| compound | space group | system | theory | remark | surface energy [J/m2] | experiment |
|---|---|---|---|---|---|---|
| (001) orthorhombic Mg2 Rh1 Sr1 surface | No. 63 | 12.0 Å film | r2SCAN+SOC | - | 0.76 | - |
| (100) tetragonal Fe1 Ir1 Si2 Y1 surface | No. 119 | 6.0 Å film | DFT-HSE06 | doubtful: it includes the strain energy of another functional's geometry | 1.68 | - |
| (100) tetragonal Cu3 Rh1 surface | No. 139 | 3.7 Å film | DFT-r2SCAN | - | 1.91 | - |
| (110) tetragonal F1 O4 Rb3 surface | No. 139 | 11.4 Å film | OFR2 | doubtful: it includes the strain energy of another functional's geometry | 0.18 | - |
| (101) tetragonal Rh5 Zn1 surface | No. 123 | 10.5 Å film | DFT-HSE06 | doubtful: it includes the strain energy of another functional's geometry | 2.29 | - |
| (101) tetragonal P1 Sn1 Sr4 surface | No. 123 | 4.4 Å film | DFT-HSE06 | doubtful: it includes the strain energy of another functional's geometry | 0.40 | - |
| (0001) rhombohedral Mo1 Pd2 surface | No. 166 | 13.4 Å film | DFT-PBEsol | - | 1.35 | - |
| CaNi2Cu4 | I4/mmm | (101) surface, 11.3 Å film | DFT (LDA) | doubtful: it includes the strain energy of another functional's geometry | 1.88 | - |
| (11-20) hexagonal Se1 Zr2 surface | No. 194 | 5.2 Å film | PET-MAD-S 1.6 (machine-learned potential) | - | 1.54 | - |
| (0001) trigonal Co2 Cu1 Ni3 surface | No. 164 | 6.1 Å film | MACE-MPA-0 (machine-learned potential) | - | 1.72 | - |
| (100) tetragonal Ca1 Ga3 Zn1 surface | No. 119 | 6.2 Å film | r2SCAN+D4 | - | 1.12 | - |
| (100) monoclinic Ge3 Nb1 Si1 Ti1 surface | No. 5 | 4.3 Å film | PET-OMat-S (machine-learned potential) | - | 1.12 | - |
| (10-10) hexagonal In3 Rh1 Sn2 Sr3 surface | No. 189 | 13.3 Å film | DFT-PBEsol | - | 0.71 | - |
| (100) tetragonal Ca1 Ga1 Rh2 Si1 surface | No. 129 | 4.1 Å film | DFT-PBEsol | - | 1.48 | - |
| (11-20) hexagonal B4 Hf1 Zr1 surface | No. 191 | 7.9 Å film | DFT-PBEsol | - | 3.89 | - |
| (11-20) trigonal Ni1 Pd1 surface | No. 156 | 4.0 Å film | MEAM (force field) | - | 1.62 | - |
| (11-20) trigonal N2 Ta1 W1 surface | No. 156 | 7.5 Å film | DFT-HSE06 | doubtful: it includes the strain energy of another functional's geometry | 1.17 | - |
| CoNi5 | Cmmm | (010) surface, 10.4 Å film | DFT-HSE06 | doubtful: it includes the strain energy of another functional's geometry | 1.99 | - |
| Se | Pm-3m | (111) surface, 16.1 Å film | PET-OMat-S (machine-learned potential) | - | 0.25 | Se (P3121): mean surface energy 0.291 J/m² (sessile drop) |
| (11-20) rhombohedral Lu1 Na1 O2 surface | No. 166 | 9.9 Å film | MACE-MPA-0 (machine-learned potential) | - | 1.45 | - |
| HgZn4STe4 | Imm2 | (100) surface, 8.5 Å film | Stillinger-Weber (force field) | - | 0.71 | - |
| (0001) hexagonal Cu3 Ga3 Pd1 surface | No. 176 | 10.4 Å film | LDA (VWN) | doubtful: it includes the strain energy of another functional's geometry | 1.35 | - |
| (110) tetragonal Hf1 Mo1 Pd1 Ti1 surface | No. 99 | 9.1 Å film | mBEEF | - | 2.05 | - |
| (11-20) rhombohedral O12 Sc6 Ta1 surface | No. 148 | 9.2 Å film | DFT-PBEsol | doubtful: the cells may differ in a second way, such as a distortion that only some of them made, so their differences needn't come from the stated change | 1.07 | - |